C2 Sc5 (C2/m, No. 12) by DFT (r2SCAN) => ρ 3.15 g/cm³, ΔE vs. competing phases 14 meV per atom, E<sub>coh</sub> 5.53 eV/atom, Fermi-level density of states 0.69 per eV per atom
YMnF7 (Pmmn) by a learned potential, on a structure that the potential relaxed and DFT didn't => V<sub>MLIP</sub> (MLIP-relaxed geometry, not DFT-relaxed) 11.74 Å³ per atom, energy of formation ΔE<sub>f</sub> from a machine-learned interatomic potential at the geometry optimized with that potential rather than DFT -3.210 eV/atom, ML-potential decomposition energy (negative if stable, structure relaxed by the potential and not by DFT) 114 meV per atom
Be2 Ge1 O4 (I-42d, No. 122) by the learned potential PET-MAD, at its own relaxed structure and not DFT's => V<sub>0</sub> (MLIP-relaxed structure) 8.65 Å³ per atom, MLIP formation energy (MLIP-relaxed structures) -2.445 eV/atom, machine-learned force field energy above the hull of competing phases at MLFF-optimised geometries 58 meV per atom
Al1 N4 Ta1 Ti1 (Imma, No. 74) by DFT (r2SCAN) => computed band gap 0.6 eV
Cu3AsTe4 (P-43m) by r²SCAN+rVV10 => mean atomic volume 26 Å³ per atom
(112) As1 Fe1 Mn1 surface (Cmc2<sub>1</sub>, No. 36) by DFT (r2SCAN) => surface energy 0.9 J m⁻²
Ag3 B7 Br1 O13 (F-43c, No. 219) by hybrid DFT (HSE06) => computed smallest direct band-gap energy E<sub>g</sub>,dir 1.47 eV
Se6 Ta1 V2 Zr1 (C2/m, No. 12) by r²SCAN+rVV10 => computed band gap 0.0 eV
Co2 In1 Ni3 (P3m1, No. 156) by DFT (r2SCAN) (remark: the magnetic order is undecided) => magnetic moment 0.0 Bohr magnetons per atom
Mg1 O6 Sb1 Ta1 (Pmn2<sub>1</sub>, No. 31) by r²SCAN+rVV10 => ΔE<sub>f</sub> -2.6 eV/atom
gallium(II) oxide (Pbca, No. 61) by the learned potential PET-MAD, at its own relaxed structure and not DFT's => V<sub>0</sub> (MLIP-relaxed structure) 14.32 Å³ per atom, MLIP formation energy (MLIP-relaxed structures) -1.745 eV/atom, machine-learned force field energy above the hull of competing phases at MLFF-optimised geometries -2 meV per atom
InThMo2N5 (P-1) by DFT (r2SCAN) => magnetic moment 0.0 Bohr magnetons per atom